amorphous gallium zinc oxide with an atomic Ga:Zn ratio of 5:1, O atom (bonded to 3 Ga; to 2 Ga without the defect; 3.25 Å from the defect) at interstitial H (charge +1; as a hydroxyl; nearest metals Ga at 2.4 Å, Zn at 2.5 Å, Ga at 3.0 Å, Ga at 3.1 Å and Ga at 3.2 Å)
functional: LAK on r2SCAN geometries
remark: such values missed their lab check; a learned potential made the glass
¹⁷O C_Q: 4.54 MHz